{"compound": "orthorhombic Ru3Sr2BaO9", "space_group": "Cmmm", "system": "-4.5% (100) biaxial strain, out-of-plane dimension fixed", "method": "GGA-PBE", "remark": "doubtful", "magnetic moment [Bohr magnetons per atom]": 0.25}
{"compound": "HfVSe2Te2", "system": "sheet, on the lattice of HfTaSe2Te2", "method": "GGA-PBEsol", "magnetic moment [Bohr magnetons per atom]": 0.23}
{"compound": "tetragonal Al2CoNb", "space_group": "P4/mmm", "method": "GGA-PBEsol", "magnetic moment [Bohr magnetons per atom]": 0.11}
{"compound": "hexagonal VHf", "space_group": "P-6m2", "method": "DFT-LDA", "magnetic moment [Bohr magnetons per atom]": 0.47}
{"compound": "orthorhombic Ni3Fe3O8", "space_group": "Imm2", "system": "+0.8% uniaxial strain parallel to [001]", "method": "DFT-LDA", "remark": "doubtful", "magnetic moment [Bohr magnetons per atom]": 0.43}
{"compound": "hexagonal IrRuGd3", "space_group": "P63/m", "method": "PBE+U", "magnetic moment [Bohr magnetons per atom]": 4.39}
{"compound": "tetragonal Ni6PtFe", "space_group": "P4/mmm", "system": "strained +2.25% in shear between [100] and [001]", "method": "GGA-PBE", "magnetic moment [Bohr magnetons per atom]": 0.88}
{"compound": "cubic Rh2MnO4", "space_group": "Fd-3m", "system": "strained +6.75% in shear between [001] and [110]", "method": "PBE0", "magnetic moment [Bohr magnetons per atom]": 0.00}
{"compound": "tetragonal Bi8Pd3Gd4", "space_group": "P-4m2", "method": "PBE+U", "magnetic moment [Bohr magnetons per atom]": 0.00}
{"compound": "Ge2MoCrTe6", "system": "two-dimensional (2D) nanosheet, both in-plane lattice constants changed by +2%", "method": "GGA-PBE", "magnetic moment [Bohr magnetons per atom]": 0.60}
{"compound": "LaCr2P2", "space_group": "Pmmn", "method": "GGA-PBE", "magnetic moment [Bohr magnetons per atom]": 0.00}
{"compound": "monoclinic SnPdCoAg", "space_group": "Pm", "method": "r2SCAN+rVV10", "magnetic moment [Bohr magnetons per atom]": 0.44}
{"compound": "Fe3Co4Ni5", "space_group": "P2/m", "system": "+4.5% shear strain between [001] and [010]", "method": "GGA-PBEsol", "magnetic moment [Bohr magnetons per atom]": 1.43}
{"compound": "trigonal ordered Ba0.75Sr0.25MnO3", "space_group": "P-3m1", "method": "rSCAN", "remark": "not the ground state", "magnetic moment [Bohr magnetons per atom]": 0.60}
{"compound": "triclinic V4CuCaO12", "space_group": "P-1", "system": "-0.75% (001) biaxial strain", "method": "GGA-PBE", "magnetic moment [Bohr magnetons per atom]": 0.06}
{"compound": "cubic Fe2LaBaO6", "space_group": "Fm-3m", "system": "ferromagnetically ordered", "method": "LAK", "magnetic moment [Bohr magnetons per atom]": 0.88}
{"compound": "orthorhombic AlV2O5", "space_group": "Cmcm", "method": "r²SCAN", "magnetic moment [Bohr magnetons per atom]": 0.38}
{"compound": "MnNbC2", "space_group": "Amm2", "method": "GGA-PBE", "magnetic moment [Bohr magnetons per atom]": 0.23}
{"compound": "Co3Pt2Ni3", "space_group": "P4mm", "method": "rSCAN", "magnetic moment [Bohr magnetons per atom]": 1.10}
{"compound": "monoclinic PtCo2Fe", "space_group": "Cm", "method": "GGA-PBE", "magnetic moment [Bohr magnetons per atom]": 1.61}
{"compound": "α-Fe2O3", "system": "↑↓↑↓ spin stacking of (10-10) planes", "measured": "Fe2O3 (α (hematite), R-3c): saturation moment per atom = 0.002 μB (in a saturating field, along perpendicular to [111], weak ferromagnetic moment of canted antiferromagnet)", "method": "DFT-LDA", "magnetic moment [Bohr magnetons per atom]": 0.00}
{"compound": "monoclinic Ni7Pd", "space_group": "P2/m", "system": "+3% (001) biaxial strain", "method": "GGA-PBEsol", "magnetic moment [Bohr magnetons per atom]": 0.60}
{"compound": "VMoN2", "space_group": "R-3m", "system": "on the lattice of ZrMoN2", "method": "optB88-vdW", "magnetic moment [Bohr magnetons per atom]": 0.36}
{"compound": "CoNiCu", "space_group": "Imm2", "system": "+1.2% shear strain between [010] and [100]", "method": "GGA-PBEsol", "magnetic moment [Bohr magnetons per atom]": 0.75}